First-principles data

Task: estimate the r2SCAN and r2SCAN+rVV10 result for 2H-tungsten(IV) telluride (space group P63/mmc).
Answer: electronic dielectric constant 14.4, lattice contribution to the static dielectric constant 0.69, refractive index (RI) 3.80, optical anisotropy Δn 1.336, normal-incidence reflectivity from ε∞ 0.340 and electronic polarizability αe 15.0 Å³ per formula unit

Task: estimate the DFT-r2SCAN result for KNa2GaO3 (space group Pnma).
Answer: electronic dielectric constant 2.82, lattice contribution to the static dielectric constant 10.3, refractive index (RI) 1.68, optical anisotropy Δn 0.022, normal-incidence reflectivity from ε∞ 0.064 and electronic polarizability αe 9.10 Å³ per formula unit

Q: What does r2SCAN+U and HSE06 give for BaLuFe4O7 (space group P21)?
A: The electronic dielectric constant is 4.45, the lattice contribution to the static dielectric constant is 11.1, the refractive index (RI) is 2.11, the optical anisotropy Δn is 0.053, the normal-incidence reflectivity from ε∞ is 0.127 and the electronic polarizability αe is 22.7 Å³ per formula unit.

Task: estimate the DFT-HSE06 result for MnCr2Se2S2 (space group F-43m).
Answer: electronic dielectric constant 8.12, refractive index (RI) 2.85, optical anisotropy Δn 0.000, normal-incidence reflectivity from ε∞ 0.231 and electronic polarizability αe 23.5 Å³ per formula unit

Q: What does DFT-HSE06 give for langasite-type calcium tantalum gallium silicate?
A: The electronic dielectric constant is 3.14, the refractive index (RI) is 1.77, the optical anisotropy Δn is 0.059, the normal-incidence reflectivity from ε∞ is 0.078 and the electronic polarizability αe is 28.1 Å³ per formula unit.

Q: What does DFT-HSE06 give for La2NiGaO6 (space group P21/c)?
A: The electronic dielectric constant is 5.53, the refractive index (RI) is 2.35, the optical anisotropy Δn is 0.249, the normal-incidence reflectivity from ε∞ is 0.163 and the electronic polarizability αe is 16.8 Å³ per formula unit.

Experimentally, Pb2(CO3)Cl2 (P4/mbm) has a refractive index of 2.12 (phosgenite, at 589 nm, mean refractive index) and a size of the birefringence of 0.028 (phosgenite, at 589 nm).
Q: What does DFT-HSE06 give for Pb2(CO3)Cl2 (space group P4/mbm)?
A: The electronic dielectric constant is 4.16, the refractive index (RI) is 2.04, the optical anisotropy Δn is 0.015, the normal-incidence reflectivity from ε∞ is 0.117 and the electronic polarizability αe is 18.2 Å³ per formula unit.

Q: What does DFT-HSE06 give for cubic Cu3B7O13Cl?
A: The electronic dielectric constant is 3.28, the refractive index (RI) is 1.81, the optical anisotropy Δn is 0.000, the normal-incidence reflectivity from ε∞ is 0.083 and the electronic polarizability αe is 21.9 Å³ per formula unit.